DFT results

[HISS] TlHBr2(100) surface (I4/mcm), film 3.7 angstroms in thickness: calculated band gap = 4.29 eV
[BEEF-vdW] Sc4InGaN2 (P-6m2), neutral missing In atom, 32-atom cell, chemical potentials of the pure elements (remark: doubtful: it includes the strain energy of another functional's geometry): defect formation energy = 1.88 eV
[r²SCAN+rVV10] MgTiFe4 (F-43m), Mn at the Mg position, site fraction 1/4 (remark: doubtful: it includes the strain energy of another functional's geometry): substitution energy = -0.73 eV
[r2SCAN meta-GGA] xifengite (Fe5Si3), Pt at the Fe position (15-fold site), site fraction 1/20: density of states within about 0.4 eV of the Fermi level = 0.613 states/eV per atom, spin polarisation near the Fermi level = -56.47 %, net spin moment of the cell = 35.6 μB, largest spin moment on one atom = 2.368 μB
[HSE06+D3(BJ)] In3Se4 (R-3m), P at the Se position (3-fold site), site fraction 1/16: density of states within about 0.4 eV of the Fermi level = 0.112 states/eV per atom
[DFT (PBEsol)] SrLa4(101) surface (I4/mmm), film 11.0 angstroms in thickness: surface energy = 0.78 J/m²
[HSE06 hybrid DFT] Ti2TaNb3 (P-1) (remark: doubtful: it includes the strain energy of another functional's geometry): energy of formation = 0.05 eV per atom
[TM] CuInSiTe4 (I-4), S substituting for Te, 1 in 20 (remark: doubtful: it includes the strain energy of another functional's geometry): substitution energy = -0.63 eV
[DFT (PBEsol)] Ni2Cu (C2/c): net moment = 0.30 μB per atom
[DFT (PBEsol)] In4PAs3(010) surface (Cm), film 8.5 angstroms in thickness: ionization potential = 5.00 eV
[r2SCAN meta-GGA] Hf2AlN MAX phase (P63/mmc), (11-20) surface, 7.9 Å film: surface energy = 2.16 J/m²
[mBEEF] NbMo3S3Se5 (Cm), Br at the Se position (site 3 of 5), site fraction 1/10 (remark: doubtful: it includes the strain energy of another functional's geometry): substitution energy = 0.96 eV